Crystal, Space group, Case, Functional, Remark, Result
Ag3Cu, "P63/mmc, hexagonal", -, r2SCAN, -, density of states N(E) averaged over approximately EF ± 0.2 eV 0.292 states/eV per atom
BaPdSn3, -, "(100) film, about 10 Å thick", BLYP, doubtful, density of states N(E) averaged over approximately EF ± 0.2 eV 0.446 states/eV per atom
In4Sn, P4/nbm, -, SG4, -, density of states N(E) averaged over approximately EF ± 0.2 eV 0.512 states/eV per atom
LaZrCu, Cmcm, "(001) surface, 9.9 Å film", BLYP, -, density of states N(E) averaged over approximately EF ± 0.2 eV 1.181 states/eV per atom
V4Pt, "R-3m, rhombohedral", "(10-11) surface, 7.0 Å thick layer", r2SCAN, -, density of states N(E) averaged over approximately EF ± 0.2 eV 0.998 states/eV per atom
Cu2SnTe3, Imm2, "(010) surface, 12.9 Å film", LDA, -, density of states N(E) averaged over approximately EF ± 0.2 eV 0.100 states/eV per atom
Ta3W2Mo3, Immm, "(100) surface, 4.8 Å film", PBEsol, -, density of states N(E) averaged over approximately EF ± 0.2 eV 1.332 states/eV per atom
ScCuGe, "P-62m, hexagonal", "(10-10) surface, 22.3 Å thick layer", HSE06, -, density of states N(E) averaged over approximately EF ± 0.2 eV 0.113 states/eV per atom
SrMg5In6, -, "film with its surfaces parallel to the (010) planes, ~7 Å thick ({110} of the parent tetragonal lattice), outermost In replaced by Al", MGGAC, doubtful, density of states N(E) averaged over approximately EF ± 0.2 eV 0.546 states/eV per atom
MgRuNiAl, "F-43m, cubic", "(110) surface, 16.8 Å thick layer", r2SCAN+rVV10, doubtful, density of states N(E) averaged over approximately EF ± 0.2 eV 0.550 states/eV per atom
V4Ni2P3, "Amm2, orthorhombic", -, MS0, -, density of states N(E) averaged over approximately EF ± 0.2 eV 0.657 states/eV per atom
VGeSb, "P4/nmm, tetragonal", "(100) surface, 9.0 Å thick layer", LDA, -, density of states N(E) averaged over approximately EF ± 0.2 eV 0.714 states/eV per atom; spin polarisation in the vicinity of the Fermi level -0.53 %; maximum spin magnetic moment on a single atom 1.026 μB
Ba2PtAs2, "C2/m, monoclinic", -, r2SCAN, -, density of states N(E) averaged over approximately EF ± 0.2 eV 0.411 states/eV per atom
Co3Zn2Ge2, -, "film with its surfaces parallel to the (0001) planes, thickness t ≈ 13 Å (ordered-cell indices)", vdW-DF2, -, density of states N(E) averaged over approximately EF ± 0.2 eV 0.598 states/eV per atom
CaIrGaAl, "R3m, rhombohedral", "(11-20) surface, 17.1 Å thick layer", r2SCAN, -, density of states N(E) averaged over approximately EF ± 0.2 eV 0.497 states/eV per atom
Ca3ZrPd4, "P4/mmm, tetragonal", "(110) surface, 12.0 Å thick layer", HISS, doubtful, density of states N(E) averaged over approximately EF ± 0.2 eV 0.432 states/eV per atom
Hf5Bi4, "I4/m, tetragonal", "(001) surface, 3.8 Å thick layer", PBEsol, -, density of states N(E) averaged over approximately EF ± 0.2 eV 1.194 states/eV per atom
Nb3WMo2, -, "film with its surfaces parallel to the (010) planes, film thickness ca. 8 Å, Miller indices {100} referred to the underlying tetragonal lattice", PBEsol, -, density of states N(E) averaged over approximately EF ± 0.2 eV 1.045 states/eV per atom
TiVGe, "I4/mmm, tetragonal", "(001) surface, 13.8 Å thick layer", PBEsol, -, density of states N(E) averaged over approximately EF ± 0.2 eV 0.817 states/eV per atom
MgYAl, "P63/mmc, hexagonal", "(10-10) surface, 13.1 Å thick layer", r2SCAN+SOC, -, density of states N(E) averaged over approximately EF ± 0.2 eV 0.766 states/eV per atom
TaFeTe2, "P3m1, trigonal", "2D sheet, 3L", PBEsol+SOC, -, density of states N(E) averaged over approximately EF ± 0.2 eV 0.557 states/eV per atom; maximum spin magnetic moment on a single atom 0.834 μB; max. abs. orbital moment on a single atom 0.030 μB
MgVGe, "P4/nmm, tetragonal", "(100) surface, 5.7 Å thick layer", r2SCAN, doubtful, density of states N(E) averaged over approximately EF ± 0.2 eV 0.593 states/eV per atom; spin polarisation in the vicinity of the Fermi level 19.30 %; maximum spin magnetic moment on a single atom 1.565 μB
HfZr2CN2, I4/mmm, "(110) surface, 6.9 Å film", MS-B86bl, -, density of states N(E) averaged over approximately EF ± 0.2 eV 0.215 states/eV per atom
Sr2MgZn, Fm-3m, -, r2SCAN, -, density of states N(E) averaged over approximately EF ± 0.2 eV 0.757 states/eV per atom; Fermi-surface average of vF 5.044 10⁵ m/s
Pt2ZnGe2, "P-3m1, trigonal", "(0001) surface, 10.3 Å thick layer", HSE06, -, density of states N(E) averaged over approximately EF ± 0.2 eV 0.179 states/eV per atom
NiAuIn2, -, "film with its surfaces parallel to the (11-20) planes, ~8 Å thick", HSE06, -, density of states N(E) averaged over approximately EF ± 0.2 eV 0.316 states/eV per atom
ZrCu2Zn, "Fm-3m, cubic", "(110) surface, 4.3 Å thick layer", WC, doubtful, density of states N(E) averaged over approximately EF ± 0.2 eV 0.664 states/eV per atom
HfTa2N, "P4/nmm, tetragonal", "(100) surface, 4.9 Å thick layer", HSE06, -, density of states N(E) averaged over approximately EF ± 0.2 eV 0.528 states/eV per atom
Au3Al2, "Pnma, orthorhombic", "(100) surface, 17.9 Å thick layer", MS-B86bl, -, density of states N(E) averaged over approximately EF ± 0.2 eV 0.318 states/eV per atom
CaFe2Si2, I4/mmm, "(101) surface, 3.6 Å film", HSE06, -, density of states N(E) averaged over approximately EF ± 0.2 eV 0.247 states/eV per atom; maximum spin magnetic moment on a single atom 2.621 μB
Cs2TcBr4I2, "I4/mmm, tetragonal", "(101) surface, 12.4 Å thick layer", r2SCAN, -, density of states N(E) averaged over approximately EF ± 0.2 eV 1.542 states/eV per atom
Ti3Nb2C4, "C2/m, monoclinic", -, LDA, -, density of states N(E) averaged over approximately EF ± 0.2 eV 0.361 states/eV per atom